{"formula": "bowieite (rhodium(III) sulfide)", "case": "(001) surface, outermost layer half a plane of S, subsurface S and Rh", "xc": "r2SCAN", "work function φ [eV]": 5.69}
{"formula": "rhombohedral potassium lanthanum sulfide (KLaS₂)", "sg": "R-3m, #166", "case": "lanthanum on the potassium site, at the allowed chemical potentials that minimize its formation energy", "xc": "r2SCAN+rVV10 with HSE06 band edges", "remark": "further charges may be stable", "midgap formation energy [eV]": -1.59}
{"formula": "cubic Cd₃BeSe₄", "sg": "P-43m, #215", "case": "interstitial selenium, at the allowed chemical potentials that minimize its formation energy", "xc": "r2SCAN+rVV10 with HSE06 band edges", "E_f(q = +2, E_F = E_VBM) [eV]": 1.47, "E_f(q = +1, E_F = E_VBM) [eV]": 0.97, "E_f(q = 0, E_F = E_VBM) [eV]": 1.42, "E_f(q = -2, E_F = E_VBM) [eV]": 4.86}
{"formula": "Zn2Ge3O8", "sg": "P4332", "case": "(100) surface, ending in half a plane of Zn over Ge3O8, 2 Zn, Ge3O8, 2 Zn, Ge3O8 and 2 Zn, from the bulk band edges", "xc": "r2SCAN", "ionization energy [eV]": 7.96}
{"formula": "ilmenite-type zinc metastannate(10-14)", "case": "outermost layer O, subsurface 2 O", "xc": "r2SCAN", "surface energy per unit area [J m-2]": 1.06}
{"formula": "orthorhombic Ag₂BiSbSe₄", "sg": "Imma, #74", "case": "vacant antimony site", "xc": "HSE06", "acceptor ionization energy (0/-1) [eV]": 0.00, "(0/-1) acceptor level below the conduction band [eV]": 0.66, "(-1/-2) double acceptor level above the valence band [eV]": 0.00, "(-1/-2) double acceptor level below the conduction band [eV]": 0.66, "(-2/-3) triple acceptor level above the valence band [eV]": 0.00, "(-2/-3) triple acceptor level below the conduction band [eV]": 0.66}
{"formula": "SrTiO3", "sg": "R-3c", "case": "(10-11) surface, ending in half a plane of SrO over O", "xc": "r2SCAN", "outward relaxation of surface Sr atoms relative to the slab center [angstrom]": 0.07, "outward relaxation of surface O atoms relative to the slab center [angstrom]": -0.20}
{"formula": "tetragonal SrPd₂Al₉(101)", "sg": "I4₁/amd, #141", "case": "outermost layer 2 Al, subsurface Pd and, on the other side, outermost layer Sr, subsurface 2 Al", "xc": "r2SCAN", "mean E_surf [J m-2]": 0.87, "average isotropic surface stress (positive = tensile) [N/m]": 1.2}
{"formula": "monoclinic PdTeSe₄", "sg": "C2/m, #12", "xc": "r2SCAN+rVV10", "monolayer electron affinity χ [eV]": 5.08, "layer thickness z_max − z_min from atomic coordinates [angstrom]": 3.22, "interlayer distance in the bulk crystal [angstrom]": 5.85, "shortest distance between atoms in adjacent layers [angstrom]": 3.56}
{"formula": "orthorhombic CaCu₂O₃(001)", "sg": "Pmmn, #59", "case": "outermost layer Ca, subsurface O, from the bulk band edges", "xc": "r2SCAN", "remark": "The ionisation energy lies outside the usual range, so it may be wrong", "EA [eV]": 0.59}
{"formula": "Ag2MgSiS4", "sg": "I-4", "case": "(112) surface, ending in S over 2 S, from the bulk band edges", "xc": "r2SCAN", "ionization energy [eV]": 6.50}
{"formula": "alpha-yttrium fluorosulfide", "case": "interstitial hydrogen atom, at the allowed chemical potentials that minimize its formation energy", "xc": "r2SCAN with HSE06 band edges", "E_f(q = +1, E_F = E_VBM) [eV]": 0.18, "E_f(q = 0, E_F = E_VBM) [eV]": 2.44, "E_f(q = -1, E_F = E_VBM) [eV]": 5.07}
{"formula": "perovskite KMgF3", "sg": "Pm-3m", "case": "S on F's site", "xc": "r2SCAN with HSE06 band edges", "remark": "further charges may be stable", "emission FWHM at 300 K for hole capture in charge state -1 [eV]": 0.69}
{"formula": "α-quartz SiO2", "sg": "P3221", "case": "C on Si's site next to interstitial Cu", "xc": "HSE06", "remark": "C_Si–Cu_i can rearrange into a lower defect", "(+2/+1) double donor level above the valence band [eV]": 1.86, "(+2/+1) double donor level below the conduction band [eV]": 5.92, "(+1/0) donor level above the valence band [eV]": 4.93, "donor ionization energy (+1/0) [eV]": 2.85}
{"formula": "trigonal Sr₃Mg₂Cu₂As₄", "sg": "P-3m1, #164", "case": "vacant arsenic site, 2d position, fractional coordinates 1/3, 2/3, 0.61, growth conditions that best promote this defect", "xc": "r2SCAN with HSE06 band edges", "midgap formation energy [eV]": 2.38}
{"formula": "akimotoite (magnesium metasilicate)", "sg": "R-3, #148", "case": "nitrogen incorporated on the oxygen sublattice", "xc": "r2SCAN with HSE06 band edges", "full width at half maximum of the emission band at 300 K for electron capture at charge 0 [eV]": 0.84}